First-principles data

HSE06 on r²SCAN geometries run on added zinc atom in borosilicate glass with B:Si = 4:15, mean over cells' lowest sites (remark: not checked against measurements; the glass is a bond-switching model) finished: transition level above valence band (+2/+1) = 3.03 eV, transition level above valence band (+1/0) = 3.04 eV
r2SCAN meta-GGA run on cubic diamond (C), C vacancy, net spin 3 μB at charge -1 and 2 μB at charge -2 (remark: this method missed its lab check) finished: transition level above valence band (-1/-2) = 4.19 eV, transition level below conduction band (-1/-2) = 0.17 eV
r²SCAN+rVV10 with spin–orbit coupling run on freestanding InSe monolayer with one Se atom replaced by SH (remark: a shallow level, mostly set by the cell's size; depends on the cell's size; one charge is never the lowest in HSE06 (negative U); such values missed their lab check) finished: transition level above valence band (+1/0) = 1.60 eV, transition level below conduction band (+1/0) = 0.45 eV, transition level relative to the vacuum level (+1/0) = -4.64 eV
HSE06 hybrid DFT run on P on S's site in free-standing monolayer GaS (remark: a charge is only barely stable; such values missed their lab check) finished: transition level above valence band (+1/0) = 0.05 eV, transition level below conduction band (+1/0) = 3.18 eV, transition level relative to the vacuum level (+1/0) = -6.72 eV
r²SCAN with HSE06 band edges run on ZnInGaO₄ (space group R3m, no. 160), Ir replacing In (remark: spin-orbit coupling matters here, and is left out; less sure for a partly filled d or f shell; the carriers may be the host's own; a charge may not be stable; the host's gap may be too narrow) finished: transition level above valence band (+3/+2) = 0.34 eV, transition level below conduction band (+3/+2) = 2.69 eV
DD-RSH-CAM run on ferroelectric LiTaO₃, Sb replacing Li finished: transition level above valence band (+4/+2) = 4.16 eV, transition level below conduction band (+4/+2) = 2.46 eV
HSE06 hybrid DFT run on β-Si₃N₄, Os replacing Si, net spin 2 μB at charge +2 and 1 μB at charge +1 (remark: the spin is unsure) finished: transition level above valence band (+2/+1) = 0.17 eV, transition level below conduction band (+2/+1) = 5.59 eV
r²SCAN+rVV10 with spin–orbit coupling run on vacancy of Se in free-standing monolayer WSe2 (2H) under 2% biaxial compression (remark: such values missed their lab check) finished: transition level above valence band (0/-1) = 1.35 eV, transition level below conduction band (0/-1) = 0.07 eV, transition level relative to the vacuum level (0/-1) = -3.67 eV
HSE06 hybrid DFT run on h-BN (space group P6₃/mmc, no. 194), Ni replacing B (remark: less sure for a partly filled d or f shell; a charge may not be stable; the host's gap may be too narrow; this method missed its lab check) finished: transition level above valence band (-1/-2) = 5.46 eV, transition level below conduction band (-1/-2) = 0.05 eV
HSE06 hybrid DFT run on molybdenite (MoS₂) (space group P6₃/mmc, no. 194), interstitial Ru (remark: a lower state may be missing; less sure for a partly filled d or f shell; this method missed its lab check) finished: transition level above valence band (+2/0) = 0.52 eV, transition level below conduction band (+2/0) = 0.93 eV, transition level above valence band (0/-1) = 0.87 eV, transition level below conduction band (0/-1) = 0.58 eV
r²SCAN+rVV10 with spin–orbit coupling run on substitutional Mo on the Zr site in freestanding 1T-ZrS₂ monolayer (remark: such values missed their lab check) finished: transition level above valence band (+2/+1) = -0.06 eV, transition level below conduction band (+2/+1) = 1.56 eV, transition level relative to the vacuum level (+2/+1) = -6.82 eV, transition level above valence band (+1/0) = 0.29 eV, transition level below conduction band (+1/0) = 1.20 eV, transition level relative to the vacuum level (+1/0) = -6.47 eV
r²SCAN+rVV10 run on Se-site vacancy in a freestanding trigonal-prismatic (2H) MoSe₂ monolayer (remark: such values missed their lab check) finished: transition level above valence band (0/-1) = 1.32 eV, transition level below conduction band (0/-1) = 0.25 eV, transition level relative to the vacuum level (0/-1) = -4.26 eV